Computed values

According to r2SCAN, oxygen at the [1-10] tilt Σ3 (112) symmetric coincidence-site-lattice grain boundary in BCC W (most stable interstitial site, solute coverage of 1 atom per 0.74 nm²) (remark: this method missed its lab check) has a segregation energy with respect to the interstitial solute in bulk W (negative if bound) of -1.77 eV.
According to r²SCAN ΔSCF on r²SCAN+rVV10 geometries, a surface Au atom (bonded to 12 Au; 2.4 Å below the surface's top heavy atom; one of 16 alike) of bare Au(111) (remark: the real surface's full reconstruction is left out) has an Au 4f7/2 BE (vs. E_F, one-point calibration to experiment) of 83.83 eV, an E_B(Au 4f7/2) − E_B(substrate Au 4f7/2) of -0.11 eV, an initial-state contribution to the Au 4f7/2 core-level shift relative to the substrate peak of -0.11 eV and an Au 4f7/2 XPS shift due to final-state effects, measured from the substrate's own peak of 0.00 eV.